(110)-oriented tetragonal Dy2MgGe2 surface (P4/mbm, No. 127), top layer half a plane of Mg, then Dy by r²SCAN => surface energy γ 1.43 J m-2
löllingite (FeAs2), (010) surface plane, top layer As, then Fe by r²SCAN => surface energy γ 1.41 J m-2
(001)-oriented monoclinic Rb2Ag(SCN)3 surface (P2_1/c, No. 14), top layer S, then Ag by r²SCAN => surface energy γ 0.15 J m-2
(110)-oriented monoclinic Ca2Pd6Ge surface (C2/m, No. 12), top layer Pd, then Ca by r²SCAN => surface energy γ 1.30 J m-2
(010)-oriented gamma0-Li2ZnSiO4 surface, top layer LiZnO2, then SiO by r²SCAN => surface energy γ 0.88 J m-2
(110)-oriented tetragonal Sr6Al7O16F surface (I-42d, No. 122), top layer O (out of AlO), then half a plane of Al2O4, Al, O, SrO2, Al (out of AlO) and Sr by r²SCAN => surface energy γ 1.29 J m-2
(01-12)-oriented rhombohedral KTe3O6F surface (R-3, No. 148), top layer Te, then O by r²SCAN => surface energy γ 0.41 J m-2
(10-12)-oriented B8 BaO surface, top layer Ba, then 2 O by r²SCAN => surface energy γ 0.65 J m-2